Simulation summary

| compound | system | method | transition-state Ru–C bond length for the bond being broken [Å] | transition-state imaginary-mode wavenumber with immobile slab atoms, sign dropped [1/cm] | ZPVE correction to the forward barrier height [eV] |
|---|---|---|---|---|---|
| reaction Ru(CH2CHCHCH2)(PhEt)* → Ru(CH2CHCHCH2)* + PhEt* on Ru(0001) precovered with 0.6 PhEt per nm² | 1.59 nm² cell, PhEt: ethylbenzene | rev-vdW-DF2 | 2.90 | 30 | -0.01 |